First-principles data

Na2LiTlI4 (No. 65), biaxially strained by -1% in the (010) plane by PBEsol (remark: without LO-TO splitting) → highest Γ-point phonon frequency 215 cm^-1
Ta2RhAl3 (No. 194) by r²SCAN → ρ_ab (phonon-limited, 300 K) 56.06 μΩ-cm, c-axis resistivity due to electron-phonon scattering at 300 K 25.12 μΩ-cm, total EPC strength λ 0.400, mean free path l_e of conduction electrons at 300 K 4.475 nm
Ti3Al5 (No. 25), with the lattice vectors of Cu3Al5 by LDA → computed energy band gap 0.0 eV
BeZn3S3Te (No. 156) by r²SCAN → lowest optical-branch frequency at the BZ center (negative for an imaginary mode) 41.93 cm^-1
Co4Al3Ge (No. 123), biaxially strained by -2% in the (001) plane by r²SCAN → DOS within ~0.2 eV of E_F 0.293 states/eV per atom, spin polarisation near the Fermi level 51.55 %, maximum spin magnetic moment on a single atom 0.764 Bohr magnetons, elastic strain energy 8.767 meV/atom, mean in-plane stress σ_∥ (positive = tensile) -6.250 GPa
Ru3ZnSi2 (No. 123) by PBEsol → average volume per atom 13 Å3/atom
Zr2RuGe (No. 11) by PBEsol (remark: without LO-TO splitting) → highest Γ-point phonon frequency 238 cm^-1
Sc2B2AlN5 (No. 160) by r²SCAN → E_form -0.6 eV atom⁻¹